DFT results

Calculations on the bismuth uranium vanadium oxide BiUVO6 [P-31c] with r2SCAN+U yield an atomic volume of 13.9 Å3/atom.
Calculations on intermetallic Sc4ZnAl3 [R-3m] with r²SCAN yield an atomic volume of 19.0 Å3/atom.
With r²SCAN, we obtain for CsLiAm2O4 [Cmcm] an atomic volume of 16.4 Å3/atom.
With r²SCAN, we obtain for intermetallic VIrZn2 [F-43m] an atomic volume of 13.5 Å3/atom.
With r²SCAN, we obtain for RhSi3P3 [P2_1] an atomic volume of 16.6 Å3/atom.
Calculations on the lanthanum tin nitride La5Sn3N [P6_3/mcm] with r²SCAN yield an atomic volume of 29.7 Å3/atom.
With r²SCAN, we obtain for Er5Co2Te2 [Cmcm] an atomic volume of 24.0 Å3/atom.
Calculations on intermetallic NiPt3 [I4/mmm] with r²SCAN yield an atomic volume of 14.3 Å3/atom.